DFT results

MnSb2 [Pa-3], (111) surface, 11.2 Å film by DFT (PBEsol) → electronic density of states near the Fermi level (within about 0.4 eV) 0.685 states/eV per atom, spin polarization near E_F -30.37 %, maximum spin magnetic moment on a single atom 3.360 Bohr magnetons